DFT results

compound  space group  case  method  G-modulus [GPa]  E-modulus [GPa]
orthorhombic barium disilicide  -  -  DFT-r2SCAN  21  51
Hf2N  Pnnm  no spin  r2SCAN+rVV10  122  305
Fe<sub>47</sub>GaGe<sub>16</sub>  No. 139  -  DFT-r2SCAN  72  188
Sm<sub>2</sub>TlTe  No. 166  -  r2SCAN+rVV10  27  70
Dy2O2(CO3)  Cmcm  -  DFT-r2SCAN  60  158
Ni<sub>4</sub>Cu<sub>3</sub>  No. 166  -  DFT-r2SCAN  81  214
Sc2Zr  C2/m  -  DFT-r2SCAN  42  103
Pd<sub>3</sub>Se<sub>8</sub>  No. 148  -  DFT-r2SCAN  13  36